Computed values

| compound | system | theory | remark | log10 of the pseudo-first-order rate constant (s⁻¹) for reaction of a free site with the gas at 1 Torr and 300 °C | log10 of the pseudo-first-order rate constant (s⁻¹) for reaction of a free site with the gas at 1 Torr and 400 °C | decadic logarithm of the unimolecular rate constant (s⁻¹) for reaction of the adsorbed complex at 100 °C | decadic logarithm of the unimolecular rate constant (s⁻¹) for reaction of the adsorbed complex at 200 °C | decadic logarithm of the unimolecular rate constant (s⁻¹) for reaction of the adsorbed complex at 300 °C | decadic logarithm of the unimolecular rate constant (s⁻¹) for reaction of the adsorbed complex at 400 °C |
|---|---|---|---|---|---|---|---|---|---|
| low-cristobalite SiO₂(101) carrying 4.9 single (Q³) SiOH groups per 100 Å² | reaction Y-O-H* + GaMe3 → Y-O-GaMe2* + CH4 (next cycle's ligand exchange; following O-H* + YCp3 → O-Y(C5H5)2* + CpH and then O-Y(C5H5)2* + H2O → O-Y(C5H5)(OH)* + CpH and then O-Y(C5H5)(OH)* + H2O → O-Y(OH)2* + CpH; the grafted Y is bonded to three O and one OH of the surface), periodic cell with a 1.63 nm² cross section | transition-state theory on HSE06-D3(BJ)//r²SCAN+rVV10 | r2SCAN+rVV10 missed its lab check on barriers; a surface group had already gained or lost an atom, unlike in the equation; the starting fragment isn't quite the equation's | 0.1 | 0.1 | -4.4 | -0.7 | 1.8 | 3.5 |